Simulation summary

hybrid DFT (HSE06) run on Ca2GeSiN4 (space group I-42m) finished: calculated band gap = 2.1 eV
hybrid DFT (HSE06) run on tetragonal As2MgNd2O2Zn (space group P-4m2, No. 115) (remark: 4f levels left out) finished: calculated band gap = 1.8 eV
r2SCAN+rVV10 run on monoclinic Se3TeTl4 (space group C2/c, No. 15) finished: calculated band gap = 0.4 eV
r2SCAN+rVV10 run on pyrite-type lead(IV) oxide finished: calculated band gap = 0.0 eV [measured: PbO2 (β, P42/mnm): optical gap = 1.7 eV]